Calculated properties

* CaFe<sub>5</sub>O<sub>22</sub>P<sub>5</sub> (space group P-1): r2SCAN+U magnetic moment per atom 0.00 μ_B/atom
* C<sub>22</sub>H<sub>28</sub>Ag<sub>2</sub>N<sub>4</sub>O<sub>10</sub>S<sub>2</sub> (space group P-1): r2SCAN+rVV10 slope of E<sub>g</sub> versus pressure -114 meV/GPa, calculated band gap volume deformation potential 1.73 eV, calculated slope of the minimum direct gap vs. ln(V/V<sub>0</sub>) 1.79 eV, inverse volume compressibility 15.3 GPa
* Cu<sub>2</sub>Se<sub>2</sub>SiTe<sub>2</sub>Zn (space group C2): HSE06 calculated direct gap E<sub>g</sub>^dir 1.36 eV, calculated E<sub>g</sub>^SOC 1.21 eV, calculated lowest direct energy gap with spin–orbit effects 1.21 eV
* BiCaIn<sub>6</sub> (space group Cmmm): r2SCAN formation energy per atom -0.16 eV per atom